Formula	System	Theory	Remark	Result
vitreous LaAlO3	reaction La-O + NH3 → La-NH2 + H-O of one molecule with one La-O bond, at one 2.33 Å bond picked as typical, with the attacked La bonded to 7 O, and the leaving O to 1 Al and 2 La at angles of 98° and 131° to the bond, before the molecule comes	r2SCAN+rVV10	a learned potential made the glass	Bader charge on the attacked La atom 2.15 e; Bader charge on the leaving O atom -1.52 e
vitreous La2Si2O7	reaction La-O + H2O → La-OH + H-O of one molecule with one La-O bond, at one 2.43 Å bond picked as typical, with the attacked La bonded to 8 O, and the leaving O to 1 Si and 2 La at angles of 108° and 157° to the bond, with the molecule beside it, before it reacts	r2SCAN+rVV10	a learned potential made the glass; other bonds change too	Bader charge on the attacked La atom 2.28 e; Bader charge on the leaving O atom -1.55 e; Bader charge on the O atom of the molecule -1.34 e; Bader charge on the transferred H atom 0.64 e